Calculated properties

1. ScIn3Ga2N6 (#156): r2SCAN meta-GGA cell volume per atom 14 A^3/atom
2. SbGa3N3As (#8): HISS calculated direct band gap 1.232 eV
3. GaAlSe3 (Cc): DFT (PBEsol) incompressibility 32 GPa
4. InCdGaF6 (#149), +2.4% isotropic strain within the (0001) plane: GW (G0W0@HSE06) calculated direct band gap 6.014 eV
5. Ba2RhPd (R3m), +2.25% uniaxial strain along [1-100]: PET-OMAD-S (machine-learned potential) (remark: without LO-TO splitting) top zone-centre optical mode 182 cm⁻¹
6. ZrNiSi2 (#99): PBEsol+DMFT largest long-lived d-shell local moment in the paramagnetic state 0.000 μB, instantaneous d-shell moment (maximum over sites) 0.966 μB, m*/m_band 1.046
7. Ti2Nb3N5 (#187): WC density of states N(E) averaged over approximately E_F ± 0.2 eV 0.506 states/eV per atom, maximum local spin moment 0.005 μB
8. TiSTe (R-3m): rVV10 lowest optical phonon frequency at Γ (imaginary shown as negative) 22.45 cm⁻¹
9. Mg2AgInSe4 (I-42m), -0.75% biaxial strain in the (100) plane: PET-OMat-S (machine-learned potential) cell volume per atom 28 A^3/atom
10. LiCu3TiS4 (#215): HSE06 hybrid DFT cell volume per atom 19 A^3/atom
11. HgPbF6 (#148): DFT (PBEsol) (remark: without LO-TO splitting) top zone-centre optical mode 493 cm⁻¹
12. CuAu-ordered GaAlN2 (P-4m2), at 2.5 GPa: HSE06 hybrid DFT calculated energy band gap 4.3 eV
13. MgYCuZn (F-43m): SCAN calculated energy band gap 0.0 eV
14. InGa3Al2As6 (#25): HSE06 hybrid DFT calculated direct band gap 1.396 eV
15. HfSn2S3Se3 (R3), on the lattice of TiSn2S3Se3: r2SCAN+D3(BJ) calculated energy band gap 0.7 eV
16. ZnSnBi2 (#122), -1.5% strain applied along the [001] axis: DFT (PBEsol) lowest optical phonon frequency at Γ (imaginary shown as negative) 23.63 cm⁻¹
17. Ga4TeSeS2 (#160): HSE06+D3(BJ) calculated energy band gap 1.2 eV
18. Hf3S4Te2 (P-3m1): LDA (VWN) density of states N(E) averaged over approximately E_F ± 0.2 eV 0.268 states/eV per atom
19. Sr5Mg3Ge4 (P-43m): r2SCAN meta-GGA cell volume per atom 31 A^3/atom
20. PbMgCd2Zn2Se6 (#8): DFT (PBEsol) E_f -0.6 eV atom⁻¹
21. CuAl3P2Se2 (#115): r2SCAN meta-GGA incompressibility 80 GPa
22. B3N2P (#21): r2SCAN meta-GGA lowest optical phonon frequency at Γ (imaginary shown as negative) 367.9 cm⁻¹, Tr(κ_L)/3 at 300 K 78.09 W m-1 K-1, direction-averaged lattice contribution to the thermal conductivity at 300 K with every element isotopically pure 82.43 W m-1 K-1
23. Nb3VSi2C2 (P3m1), on the lattice of Nb3VGa2C2: r2SCAN meta-GGA density of states N(E) averaged over approximately E_F ± 0.2 eV 0.560 states/eV per atom
24. Ca2CdZn2Te5 (#119): HSEsol cell volume per atom 35 A^3/atom